Simulation summary

Formula & Space group & Theory & Work function Φ [eV] \\
\hline
(109) Nb$_{8}$V surface & I4/mmm & DFT-r2SCAN & 4.53 \\
(110) YbNi$_{4}$Cd surface & F-43m & DFT-r2SCAN & 4.02 \\
(102) Ca$_{5}$GeSi$_{2}$ surface & I4/mcm & DFT-r2SCAN & 2.98 \\
(110) Y$_{4}$C$_{5}$ surface & Pbam & r²SCAN+rVV10 & 3.64 \\